Computed values

We ran GGA-PBE on Ga3As2Sb (Pm, no. 6) (keeping the Al3As2Sb lattice) and found that its bulk modulus B0 is 56 GPa.

We ran PET-OMat-S (machine-learned potential) on TaRhCo2 (P4/mmm, no. 123) and found that its bulk modulus B0 is 239 GPa.

We ran PET-OMat-S (machine-learned potential) on Zn5S4Se (R3m, no. 160) and found that its bulk modulus B0 is 67 GPa.

We ran GGA-PBEsol on NaSbTe2 (P4/mmm) and found that its bulk modulus B0 is 44 GPa.